Formula & Symmetry & Case & Functional & Result \\
\hline
LaNiLi & #189 & - & PET-OMat-S (machine-learned potential) & lowest zone-center optical phonon frequency (negative if imaginary) 69.91 cm⁻¹ \\
Ta2NbVO10 & #6 & pressure: 1.5 GPa & PBE+U & calculated energy band gap 1.56 eV \\